First-principles data

[RPBE] Cu at the Σ5 (210)[001] symmetric tilt grain boundary in fcc Rh, one solute atom per 0.81 nm² (remark: the same calculation in r2SCAN missed its lab check): segregation energy at the most stable site, relative to a substitutional site in bulk Rh (negative = favorable segregation) = -0.20 eV
[r²SCAN with half a core hole] amorphous In-Ga-Zn oxide (In:Ga:Zn = 4:2:3), O atom (neighbours Zn at 2.02 Å (which has 5 O), Zn at 2.04 Å (4 O), In at 2.17 Å (6 O), In at 2.21 Å (5 O)), defect-free, quenched sample 3, 1 eV broadening, energy scale calibrated to ZnO's measured peak (remark: not checked against measurements; a learned potential made the glass): cross section at the 1st of 3 maxima in the O K-edge NEXAFS spectrum = 1.30 Mb, X-ray absorption cross-section σ at the 2nd of 3 O K-edge peaks = 0.87 Mb, maximum cross-section of the 3rd of 3 peaks in the O K-edge absorption spectrum = 0.77 Mb
[HSE06] 4H-carborundum in P6₃mc, No. 186, substitutional Mn on the Si site (Mn_Si), 4H polytype, charge -2, spin 5/2, on the hexagonal site of Si, about C3v symmetry, nucleus: Si with 4 C at 1.82 to 1.90 Å, 3.08 Å from the atom with the most spin, mean of 3 alike (remark: the isotropic part lacks core polarization): isotropic hyperfine constant a(²⁹Si) = -4.93 MHz, b(²⁹Si) (A∥ = a + 2b) = -0.48 MHz
[r²SCAN+rVV10] tetragonal (P42/nmc) HfO2 with Ca on 6.25% of the cation sites and compensating vacancies on 3.12% of the O sites, clamped to the polar phase's (001) plane at -2% biaxial strain, in its own lowest orientation, one quasi-random Hf30Ca2O62 cell (remark: not checked against measurements; the tetragonal cell is distorted, and is tetragonal only on average): shortest edge length of the pseudo-cubic unit cell = 4.922 angstrom, intermediate pseudocubic lattice parameter = 5.136 angstrom, longest pseudocubic lattice parameter = 5.145 angstrom
[r²SCAN+rVV10//rev-vdW-DF2] MoF₅ adsorbed on Mo(110) with an B precoverage of 23.2 nm⁻², 1.12 nm² cell (remark: the same calculation in rev-vdW-DF2 missed its lab check on clean surfaces; a ligand has nearly left the adsorbed molecule): E_ads (negative if bound) = -2.23 eV
[r2SCAN] TiSi2 in Fddd, C54 structure, axes b < a < c, in biaxial tension in (001), equal strains in the plane, free along its normal: perpendicular strain ε⊥ at an in-plane biaxial strain of 0.8% = -0.2 %, perpendicular strain ε⊥ at an in-plane biaxial strain of 2% = -0.4 %, perpendicular strain ε⊥ at an in-plane biaxial strain of 4% = -0.9 %, perpendicular strain ε⊥ at an in-plane biaxial strain of 6% = -1.5 %, perpendicular strain ε⊥ at an in-plane biaxial strain of 8% = -2.1 %, perpendicular strain ε⊥ at an in-plane biaxial strain of 10% = -2.6 %
[ωB97X-D3(BJ)] gaseous IrO3⁺, singlet, cation of: iridium trioxide: iridium–oxygen distance (centre to ligand) = 1.660 angstrom, ∠O–Ir–O = 120 °
[r²SCAN-D4//ωB97X-D3(BJ)] gas-phase DI channel e⁻ + TaH₂Cl → 2e⁻ + TaHCl⁺ + H (remark: not checked against measurements): thermochemical onset at 0 K = 10.65 eV
[transition-state theory on optB88-vdW//r²SCAN+rVV10] native cobalt oxide, modelled as wurtzite CoO(0001) with 5.7 bridging OH/nm², reaction O-H* + Ru(EtCp)2 → O-Ru(EtCp)* + EtCpH (Ru(EtCp)2 = bis(ethylcyclopentadienyl)ruthenium) at a full inhibitor layer of acetylacetone (enol) (bound by Hacac + OH* → C5H7O2* + H2O; 2.8 per nm²), 1.40 nm² cell, gas at 10 Pa (remark: not checked against measurements; a higher saddle may lie on the way; an unconfirmed saddle; other bonds change too; this method nearly closes the oxide's gap; with estimated vibrations): log₁₀ of the net reaction rate per surface site (s⁻¹) at 150 °C, side reactions ignored = -34.7, log₁₀ of the net reaction rate per surface site (s⁻¹) at 250 °C, side reactions ignored = -28.3, log₁₀ of the net reaction rate per surface site (s⁻¹) at 350 °C, side reactions ignored = -23.9
[HSE06] B3 aluminium antimonide, Si interstitial (Siᵢ) (remark: a lower state may be missing; a further charge may be stable; this method missed its lab check): most positive stable charge = 2 e, minimum stable charge state = -2 e
[HSE06] elemental silicon-I, B–Fe complex (B_Si–Feᵢ), charge +1, spin 2, about Cs symmetry, nucleus: Si with 4 Si at 2.37 to 2.45 Å and 1 Fe at 2.49 Å, 2.49 Å from the atom with the most spin (remark: the isotropic part lacks core polarization): ²⁹Si HFC Axx (principal value of smallest magnitude) = -3.38 MHz, ²⁹Si A-tensor principal component of second-largest magnitude = -4.69 MHz, largest-magnitude principal value of the ²⁹Si hyperfine tensor = -7.25 MHz
[LAK] B19 WIr, r2SCAN structure, axes b < a < c: specific Sharvin conductance, (111) plane = 0.989 ×10¹⁵ S/m²
[r²SCAN on HSE06 geometries] indium gallium zinc oxide in P2/m, No. 10, H–O complex (Hᵢ–Oᵢ), Ga and Zn ordered in rows, charge 0, spin 1/2, about C1 symmetry, nucleus: O with 1 H at 0.97 Å, 1 Ga at 1.86 Å and 2 Zn at 1.97 to 2.20 Å, part of the defect, 2.23 Å from the atom with the most spin (remark: this charge is never the stable one): quadrupolar coupling constant χ of oxygen-17 = -5.12 MHz, N↑ − N↓ in the atom's Voronoi cell = 0.138 electrons
[PBE0-D3(BJ)/SMD//B3LYP-D4] splitting of Si(OSiH₃)(OH)₂-OSiH₃ (model cluster for SiO₂) at its Si–O bond by the HF₂⁻ anion together with the NH₄⁺ cation in aqueous medium, 3 further explicit waters, etchant at 1 mol/L, its parts already together, associative path (remark: this method missed its lab check): Gibbs free energy of the reactant complex relative to the separated reactants at 25 °C = 9.2 kJ mol⁻¹, ΔG of TS1 for Si-F bond formation at 25 °C with respect to the separate reactants = 57.5 kJ mol⁻¹, ΔG of the first intermediate (adduct) vs. separated reactants at 25 °C = 34.1 kJ mol⁻¹, Gibbs free energy of the second intermediate (adduct) relative to the separated reactants at 25 °C = 43.5 kJ mol⁻¹, free energy of the product complex with respect to the isolated reactants at 25 °C = 15.1 kJ mol⁻¹
[HSE06 on r²SCAN geometries] In-Zn-O in the amorphous phase (In:Zn at. ratio 1:3), O atom (bonded to 1 In and 3 Zn at 1.95 to 2.25 Å), defect-free, quenched sample 3 (remark: such values missed their lab check; a learned potential made the glass): ¹⁷O quadrupolar coupling constant C_Q = -1.07 MHz
[r²SCAN+rVV10] antipolar orthorhombic (Pbca) HfO2 with Ni on 3.12% of the cation sites and compensating vacancies on 1.56% of the O sites, stress-free, one quasi-random Hf31NiO63 cell: average QTAIM atomic charge of Ni = 1.29 e, average QTAIM atomic charge of Hf = 2.73 e, average QTAIM atomic charge of O = -1.36 e
[PBEsol] N interstitial at the asymmetric Σ75 (3 4̄ 0)/(2 1̄1 10) grain boundary in fcc Cu (misorientation 52.2°), site ranked 47 of 90 from the most stable by a learned potential, 1.04 solute atoms per nm² (remark: not checked against measurements; may depend on the cell's size): segregation energy relative to the most stable bulk Cu site (negative = bound) = -0.41 eV
[optB86b-vdW] AbA-BcB-CaC-AbA stacked 4-layer WS₂, sites lettered from the bottom, anions in capitals (remark: not checked against measurements): lattice const. (fixed to the 1L value) = 3.168 angstrom, Eb per interface = 25.06 meV/Å², electrostatic potential offset between vacuum plateaus (top minus bottom) = -172.9 mV, out-of-plane dipole moment per unit area P_2D (positive upward) = -1.531 pC/m
[r²SCAN ΔSCF on r²SCAN+rVV10 geometries] bare α-Al2O3(0001), Pt atom (bonded to 8 C) of intact adsorbed Pt(MeCp)Me3, coverage 0.73 per nm² (remark: its lab check passed, but had no case like this; its calibration, in a metal, may not carry over; less sure for a transition metal in a compound): Pt 4f7/2 BE (vs. E_vac of the adsorbate-free surface, one-point calibration to experiment) = 79.15 eV
[B2GP-PLYP-D3(BJ)//ωB97X-D3(BJ)] gas-phase dissociative electron attachment e⁻ + n-C6H14 → CH3CHCH2CH2CH2CH3 + H⁻, parent molecule: hexane (remark: not checked against measurements): thermochemical onset at 0 K = 3.57 eV
[TASK] an O vacancy near the interface of Hf0.5Zr0.5O2/SiO2 on Si(001), 0.8 Å into the amorphous SiO2 from interface 3, the second interface of SiO2 with Hf0.5Zr0.5O2, at a site bonded to 1 Hf + 1 Si + 1 Zr (remark: one site in one model; a metastable level in HSE06; not converged with the cell's size; the same calculation in HSE06 missed its lab check): Et − Ev (+2/+1), Si = 0.23 eV
[ωB97M-V//ωB97X-D3(BJ)] gas-phase dissociative electron attachment e⁻ + ScCl3(NHMe2) → ScCl2(NHMe2) + Cl⁻ (remark: not checked against measurements): thermochemical onset at 0 K = 1.74 eV
[B2GP-PLYP-D3(BJ)//ωB97X-D3(BJ)] gas-phase dissociative ionization e⁻ + TaCl5(py) → TaCl5 + pyridine⁺ + 2 e⁻, py: pyridine (remark: not checked against measurements): thermochemical onset at 0 K = 10.54 eV
[optB88-vdW//rev-vdW-DF2] cyclo[CH(SiH₂)CHCHCHCH]* ⟶ (Cp)* + SiH₂* on NiSi₂(111) with Si termination (remark: not checked against measurements): reaction energy for separately adsorbed reactants and products = 0.43 eV